Formula  Symmetry  System  Method  Result
Mg3Zn3W2N8  Pm  +3% biaxial strain in the (001) plane  SevenNet-l3i5 (machine-learned potential)  energy relative to the unstrained structure 12.58 meV per atom; half-trace of the in-plane stress tensor (compression negative) 5.116 GPa
SnGeC14  P-4m2  at p = 16 GPa  PBE0@PBE  theoretical Eg (direct) 3.516 eV